Calculated properties

Crystal; Case; Functional; Remark; Result
β-Si3N4(0001) with 6.0 NH2 and 6.0 NH per nm²; "band of the bend of CH bonded to two C (mixed with the C-C stretch of CH bonded to two C; the 4th highest in wavenumber of 9 such; one mode per cell) at the reacting site after the step N-H* + SiPh(OMe)3 → N-SiPh(OMe)2* + MeOH, 1.5 nm² cell"; DFT-PBEsol; "not checked against measurements; the product may have lower forms; rough, from few k-points"; IIR per cell (in-plane, x + y) 1.6 km/mol
α-cristobalite SiO₂(101) slab bearing 4.9 single silanols (≡Si-OH) per square nanometer of surface; band of the Mo-O stretch of O bonded to Mo (one mode per cell) at the reacting site after the step O-H* + MoOCl4 → O-MoOCl3* + HCl, cell area 1.6 nm²; rev-vdW-DF2; "not checked against measurements; the product may have lower forms"; infrared intensity I⊥ (per cell, field perpendicular to the surface plane) 9.3 km/mol
a-InGaZnO₄ terminated by OH at an areal density of 6.9 nm⁻²; band of the antisymmetric deformation of CH3 bonded to Al (2 modes per cell) at the reacting site before the step O-AlMe(OiPr)* + H2O → O-Al(OH)(OiPr)* + CH4 (earlier: AlMe2(OiPr) monomer binds at O-H and loses Me as CH4), cell area 1.2 nm²; rev-vdW-DF2; "not checked against measurements; one small patch, and a learned potential made the glass"; infrared intensity I⊥ (per cell, field perpendicular to the surface plane) 0.0 km/mol
H/Si(100)-(2×1) at 1 ML coverage (one H on each dimerized Si); band of the wag of CH2 bonded to two C (one mode per cell) at the reacting site after the step Si-H* + Si(nPr)(OMe)3 → Si-Si(nPr)(OMe)2* + MeOH, cell area 1.2 nm²; DFT-PBEsol; "not checked against measurements; the product may have lower forms"; infrared intensity I⊥ (per cell, field perpendicular to the surface plane) 1.7 km/mol